Computed values

formula & system & theory & remark & result \\
\hline
non-crystalline In-Zn oxide of metal composition In:Zn = 2:1 & O atom (bonded to 3 In and 1 Zn at 2.01 to 2.23 Å), non-defective cell, melt-quench realization 2 & HSE06 on r2SCAN geometries & such values missed their lab check; a learned potential made the glass & ¹⁷O C_Q -2.09 MHz \\
InGaZnO$_4$ in the amorphous state & O atom (bonded to 2 In, 1 Ga and 1 Zn; 3.54 Å from the defect) at an O vacancy holding one H (charge -1; as H on metal; the missing O was bonded to 1 In, 1 Ga and 1 Zn; nearest metals In at 1.8 Å, Zn at 1.9 Å, Ga at 2.1 Å, In at 2.7 Å and In at 3.5 Å) & LAK on r2SCAN geometries & such values missed their lab check; a learned potential made the glass; it may ionize in a larger cell; metals trap two of the electrons, and in HSE06 such forms are almost never as stable as charge +1 & ¹⁷O C_Q -2.13 MHz \\
amorphous In2O3 & O atom (bonded to 3 In; 2.60 Å from the defect) at interstitial H (charge -1; as H on metal; nearest metals In at 1.9 Å, In at 2.0 Å, In at 2.9 Å, In at 3.0 Å and In at 3.2 Å) & LAK on r2SCAN geometries & such values missed their lab check; a learned potential made the glass; usually not the lowest form at this charge & ¹⁷O C_Q 5.05 MHz \\
amorphous indium gallium zinc oxide with an atomic ratio of In:Ga:Zn = 1:2:1 & O atom (neighbours Ga at 1.83 Å (which has 3 O), Ga at 1.90 Å (4 O), Zn at 2.04 Å (4 O); 2.46 Å from the defect) at an O vacancy holding two H (charge 0; as two H on metals; the missing O was bonded to 1 In, 2 Ga and 1 Zn; nearest metals Ga at 1.8 Å, Ga at 2.1 Å, In at 2.1 Å, Zn at 2.6 Å and Zn at 3.6 Å) & r2SCAN & such values missed their lab check; a learned potential made the glass & ¹⁷O C_Q 5.06 MHz; EFG asymmetry parameter η 0.43 \\
amorphous Ga2O3 & O atom (bonded to 3 Ga at 1.89 to 1.95 Å), defect-free, quenched sample 2 & HSE06 on r2SCAN geometries & such values missed their lab check; a learned potential made the glass & ¹⁷O C_Q 5.74 MHz \\
amorphous In-Ga-Zn oxide (In:Ga:Zn = 4:2:3) & O atom (bonded to 1 In, 2 Ga and 1 Zn; 2.84 Å from the defect) at an O vacancy holding two H (charge +2; as one H on metal and a hydroxyl; the missing O was bonded to 2 In and 2 Ga; nearest metals Ga at 1.8 Å, Ga at 2.2 Å, In at 2.4 Å, In at 2.5 Å and Zn at 3.5 Å) & r2SCAN & such values missed their lab check; a learned potential made the glass & ¹⁷O C_Q -3.01 MHz; EFG asymmetry parameter η 0.66 \\
amorphous indium gallium zinc oxide with an atomic ratio of In:Ga:Zn = 2:1:1 & O atom (bonded to 2 In and 1 Ga at 1.82 to 2.13 Å), non-defective cell, melt-quench realization 5 & LAK on r2SCAN geometries & such values missed their lab check; a learned potential made the glass & ¹⁷O C_Q 4.56 MHz \\
amorphous indium gallium zinc oxide with an atomic ratio of In:Ga:Zn = 2:1:2 & O atom (bonded to 2 In, 1 Ga and 1 Zn; 3.37 Å from the defect) at an O vacancy (charge 0; the missing O was bonded to 3 In and 1 Ga; nearest metals Ga at 1.8 Å, In at 2.0 Å, In at 2.4 Å, In at 2.5 Å and Ga at 3.5 Å) & r2SCAN & such values missed their lab check; a learned potential made the glass & ¹⁷O C_Q 2.20 MHz; EFG asymmetry parameter η 0.83 \\
amorphous indium gallium zinc oxide with an atomic ratio of In:Ga:Zn = 1:1:4 & O atom (bonded to 1 Ga and 2 Zn; 3.33 Å from the defect) at interstitial H (charge -1; as H on metal; nearest metals In at 1.8 Å, Ga at 2.4 Å, Zn at 2.6 Å, Zn at 2.7 Å and Ga at 3.3 Å) & LAK on r2SCAN geometries & such values missed their lab check; a learned potential made the glass; usually not the lowest form at this charge & ¹⁷O C_Q 4.98 MHz \\
non-crystalline In-Ga oxide of metal composition In:Ga = 3:1 & O atom (bonded to 2 In and 1 Ga; 2.77 Å from the defect) at interstitial H (charge -1; as H on metal; nearest metals In at 1.9 Å, In at 2.0 Å, In at 3.2 Å, In at 3.4 Å and In at 3.5 Å) & r2SCAN & such values missed their lab check; a learned potential made the glass; usually not the lowest form at this charge & ¹⁷O C_Q 4.32 MHz; EFG asymmetry parameter η 0.65 \\
amorphous indium gallium zinc oxide with an atomic ratio of In:Ga:Zn = 1:3:2 & O atom (bonded to 2 In and 1 Ga; 3.45 Å from the defect) at interstitial H (charge +1; as a hydroxyl; nearest metals Ga at 2.4 Å, In at 2.7 Å, In at 2.7 Å, Ga at 3.0 Å and Zn at 3.3 Å) & r2SCAN & such values missed their lab check; a learned potential made the glass; the sign means little, as η is near 1 & ¹⁷O C_Q 3.64 MHz; EFG asymmetry parameter η 0.94 \\
amorphous indium gallium zinc oxide with an atomic ratio of In:Ga:Zn = 3:1:2 & O atom (bonded to 3 In and 1 Zn; 3.32 Å from the defect) at an O vacancy holding one H (charge +1; as H on metal; the missing O was bonded to 3 In and 1 Zn; nearest metals Zn at 1.7 Å, In at 2.2 Å, In at 2.5 Å, In at 2.6 Å and In at 3.4 Å) & HSE06 on r2SCAN geometries & such values missed their lab check; a learned potential made the glass; includes a lasting rearrangement of the glass & ¹⁷O C_Q -1.38 MHz \\